When cubic PdGaSn in F-43m is calculated with PET-OMAD-S (machine-learned potential), the v_L (polycrystal) is 3.796 km s⁻¹, the speed of sound (shear waves, polycrystal) is 1.561 km s⁻¹ and the Debye temperature (elastic) is 195.0 K.
We ran SevenNet-0 (machine-learned potential) on cubic FeGa in Pm-3m and found that its v_L (polycrystal) is 4.384 km s⁻¹, its speed of sound (shear waves, polycrystal) is 2.113 km s⁻¹ and its Debye temperature (elastic) is 306.6 K.
We ran DFT-PBEsol on tetragonal Sr2SiGeN4 in I-4 and found that its v_L (polycrystal) is 6.498 km s⁻¹, its speed of sound (shear waves, polycrystal) is 3.603 km s⁻¹ and its Debye temperature (elastic) is 501.1 K.
When orthorhombic IrRu in Pmma is calculated with DFT (r2SCAN), the v_L (polycrystal) is 5.812 km s⁻¹, the speed of sound (shear waves, polycrystal) is 3.136 km s⁻¹ and the Debye temperature (elastic) is 433.2 K.
We ran EAM (force field) on cubic Au7Cu in Fm-3m and found that its v_L (polycrystal) is 3.379 km s⁻¹, its speed of sound (shear waves, polycrystal) is 1.333 km s⁻¹ and its Debye temperature (elastic) is 177.1 K.
When orthorhombic La2CuNi2 in Immm is calculated with DFT-PBEsol, the v_L (polycrystal) is 3.707 km s⁻¹, the speed of sound (shear waves, polycrystal) is 1.557 km s⁻¹ and the Debye temperature (elastic) is 197.0 K.
When orthorhombic ordered TaSi0.5Ge0.5 in Amm2 is calculated with DFT-PBEsol, the v_L (polycrystal) is 4.698 km s⁻¹, the speed of sound (shear waves, polycrystal) is 2.241 km s⁻¹ and the Debye temperature (elastic) is 300.0 K.
We ran DFT-PBEsol on monoclinic Ti2Ni3 in C2/m and found that its v_L (polycrystal) is 5.918 km s⁻¹, its speed of sound (shear waves, polycrystal) is 2.770 km s⁻¹ and its Debye temperature (elastic) is 401.8 K.
When Ti6LiZn2Sn3 in C2/m is calculated with DFT-PBEsol, the v_L (polycrystal) is 5.414 km s⁻¹, the speed of sound (shear waves, polycrystal) is 3.040 km s⁻¹ and the Debye temperature (elastic) is 394.0 K.
We ran DFT-PBEsol on orthorhombic Hf2ZrTi3Nb3Ga3 in Cmm2 and found that its v_L (polycrystal) is 4.708 km s⁻¹, its speed of sound (shear waves, polycrystal) is 2.287 km s⁻¹ and its Debye temperature (elastic) is 295.0 K.
When monoclinic Al3InAsSb3 in Cm is calculated with PET-OMat-S (machine-learned potential), the v_L (polycrystal) is 4.392 km s⁻¹, the speed of sound (shear waves, polycrystal) is 2.471 km s⁻¹ and the Debye temperature (elastic) is 263.9 K.
We ran PET-OMAD-S (machine-learned potential) on cubic Mg3NF3 in Pm-3m and found that its v_L (polycrystal) is 8.448 km s⁻¹, its speed of sound (shear waves, polycrystal) is 5.189 km s⁻¹ and its Debye temperature (elastic) is 773.2 K.
When orthorhombic La2NiZnSi2 in Pmm2 is calculated with DFT-PBEsol (remark: doubtful: it relaxed to a cell whose proportions differ from the given one's by over 8%), the v_L (polycrystal) is 4.844 km s⁻¹, the speed of sound (shear waves, polycrystal) is 2.596 km s⁻¹ and the Debye temperature (elastic) is 313.8 K.
When orthorhombic ZrPdIn in Cmcm is calculated with DFT-PBEsol, the v_L (polycrystal) is 4.488 km s⁻¹, the speed of sound (shear waves, polycrystal) is 2.171 km s⁻¹ and the Debye temperature (elastic) is 272.8 K.
We ran DFT (r2SCAN) on cubic LaAu4Sb in F-43m and found that its v_L (polycrystal) is 2.964 km s⁻¹, its speed of sound (shear waves, polycrystal) is 0.768 km s⁻¹ and its Debye temperature (elastic) is 93.46 K.
When tetragonal TaV3Pt4 in I4/mmm is calculated with hybrid DFT (HSE06), the v_L (polycrystal) is 5.467 km s⁻¹, the speed of sound (shear waves, polycrystal) is 3.128 km s⁻¹ and the Debye temperature (elastic) is 424.9 K.
We ran DFT-PBEsol on monoclinic MoNi2 in C2/c and found that its v_L (polycrystal) is 6.124 km s⁻¹, its speed of sound (shear waves, polycrystal) is 2.944 km s⁻¹ and its Debye temperature (elastic) is 431.5 K.
We ran DFT-PBEsol on rhombohedral Co4P4Se3S in R3 and found that its v_L (polycrystal) is 7.198 km s⁻¹, its speed of sound (shear waves, polycrystal) is 4.414 km s⁻¹ and its Debye temperature (elastic) is 606.1 K.
We ran PET-OMAD-S (machine-learned potential) on cubic SrPd4Ag in F-43m and found that its v_L (polycrystal) is 4.197 km s⁻¹, its speed of sound (shear waves, polycrystal) is 2.070 km s⁻¹ and its Debye temperature (elastic) is 264.8 K.
We ran DFT-PBEsol on orthorhombic CaIrRh in Imma and found that its v_L (polycrystal) is 4.838 km s⁻¹, its speed of sound (shear waves, polycrystal) is 2.477 km s⁻¹ and its Debye temperature (elastic) is 319.1 K.
We ran DFT-PBEsol on MgHf3ZrZn in I4/mmm and found that its v_L (polycrystal) is 3.912 km s⁻¹, its speed of sound (shear waves, polycrystal) is 2.133 km s⁻¹ and its Debye temperature (elastic) is 258.2 K.
We ran MACE-MPA-0 (machine-learned potential) on cubic Ba2RuGaO6 in Fm-3m (remark: not the ground state) and found that its v_L (polycrystal) is 5.814 km s⁻¹, its speed of sound (shear waves, polycrystal) is 3.174 km s⁻¹ and its Debye temperature (elastic) is 445.4 K.
When SnSi5C6 in Pmm2 is calculated with HISS, the v_L (polycrystal) is 10.68 km s⁻¹, the speed of sound (shear waves, polycrystal) is 6.702 km s⁻¹ and the Debye temperature (elastic) is 990.5 K.
We ran DFT-PBEsol on InGa3Sb3As in Pm and found that its v_L (polycrystal) is 4.011 km s⁻¹, its speed of sound (shear waves, polycrystal) is 2.264 km s⁻¹ and its Debye temperature (elastic) is 245.8 K.
When monoclinic ordered InTe0.75S0.25 in Pm is calculated with DFT (r2SCAN) (remark: doubtful: it relaxed to a cell whose proportions differ from the given one's by over 8%), the v_L (polycrystal) is 2.682 km s⁻¹, the speed of sound (shear waves, polycrystal) is 1.625 km s⁻¹ and the Debye temperature (elastic) is 169.0 K.
When InAlB2SbP3 in Pmm2 is calculated with PET-MAD-S 1.6 (machine-learned potential), the v_L (polycrystal) is 6.136 km s⁻¹, the speed of sound (shear waves, polycrystal) is 3.453 km s⁻¹ and the Debye temperature (elastic) is 433.2 K.
We ran PET-OMAD-S (machine-learned potential) on cubic ordered Al0.75Ga0.25 in Pm-3m and found that its v_L (polycrystal) is 5.243 km s⁻¹, its speed of sound (shear waves, polycrystal) is 2.461 km s⁻¹ and its Debye temperature (elastic) is 325.1 K.
When triclinic YLuB2 in P-1 is calculated with DFT-PBEsol, the v_L (polycrystal) is 4.595 km s⁻¹, the speed of sound (shear waves, polycrystal) is 2.806 km s⁻¹ and the Debye temperature (elastic) is 359.5 K.
We ran DFT-PBEsol on Ca4Zn2NiRu3 in Cm and found that its v_L (polycrystal) is 4.871 km s⁻¹, its speed of sound (shear waves, polycrystal) is 2.599 km s⁻¹ and its Debye temperature (elastic) is 320.2 K.
When cubic VPtAl in F-43m is calculated with DFT-PBEsol, the v_L (polycrystal) is 5.332 km s⁻¹, the speed of sound (shear waves, polycrystal) is 2.704 km s⁻¹ and the Debye temperature (elastic) is 354.5 K.
We ran DFT-PBEsol on triclinic Zn4AlGa3P4O4 in P1 and found that its v_L (polycrystal) is 5.819 km s⁻¹, its speed of sound (shear waves, polycrystal) is 3.052 km s⁻¹ and its Debye temperature (elastic) is 407.9 K.
When cubic La4Pd3PtBi4 in P-43m is calculated with PET-OMat-S (machine-learned potential), the v_L (polycrystal) is 3.521 km s⁻¹, the speed of sound (shear waves, polycrystal) is 1.878 km s⁻¹ and the Debye temperature (elastic) is 205.2 K.